Formula  Symmetry  Case  Functional  Result
KNiIO6  P312  at 600 K  r²SCAN  v_median of heat carriers along the axis of largest κ 2.5 km s⁻¹; median phonon scattering time for heat-carrying modes in the direction of best heat conduction 3.7 ps
BeI2  I41/acd  at 600 K  r²SCAN+rVV10  50% thermal conductivity accumulation frequency at 100 nm grain size 22 1/cm; 90% thermal conductivity accumulation frequency at 100 nm grain size 86 1/cm
Ba2GaSbS5  Pnma, #62  -  r²SCAN+rVV10 and r²SCAN  ν of the strongest IR band 266 1/cm; IR intensity of the most intense mode 470 km/mol; ΣI_IR 3266 km/mol; max. polar LO freq. 398 1/cm
Sr5CaO6  C2/m, #12  p-type transport  r²SCAN+SOC  Seebeck coefficient at 600 K and a carrier concentration of 1e+18 cm⁻³ 826 μV/K; Seebeck coefficient at 600 K and a carrier concentration of 1e+19 cm⁻³ 628 μV/K; Seebeck coefficient at 600 K and a carrier concentration of 1e+20 cm⁻³ 431 μV/K; Seebeck coefficient at 600 K and a carrier concentration of 1e+21 cm⁻³ 240 μV/K